crystal; theory; result
LiOH(001)/CuBS2(101) stack; r2SCAN+rVV10 with HSE06 band edges; "valence band offset (LiOH relative to CuBS2) -2.11 eV; conduction band offset (LiOH relative to CuBS2) 1.34 eV"
ZrS2(0001) with a SnS2(0001) overlayer; r2SCAN+rVV10; "ideal work of separation 0.294 J/m^2; shortest film–substrate distance 3.67 Å; interfacial dipole -0.0122 eV"